Calculations on Na2Ni(PO4)F (space group P21/c) with r2SCAN+U shifted to the HSE06 gap yield a refractive index for 589 nm light polarised parallel to the c-axis of 1.59, a refractive index n_b at 589 nm of 1.60 and a refractive index at 589 nm normal to the bc plane of 1.60. Calculations on C10H10Cl2N2O8 (space group P21/c) with r2SCAN+rVV10 shifted to the HSE06 gap yield an index of refraction at 46° to the a-axis for a wavelength of 589 nm of 1.55, a n(589 nm) at 28° from c of 1.85 and a refractive index n_b at 589 nm of 1.93. With r2SCAN shifted to the HSE06 gap, we obtain for Ca3Cd3PdO8 (space group R-3m) a n_o(589 nm) of 2.15 and a refractive index for 589 nm light polarised parallel to the c-axis of 2.10. Calculations on KNpO4 (space group P2_1/c) with r2SCAN shifted to the HSE06 gap yield an index of refraction at 22° to the a-axis for a wavelength of 589 nm of 1.96, a refractive index n_b at 589 nm of 2.03 and a n(589 nm) at 33° from c of 2.11.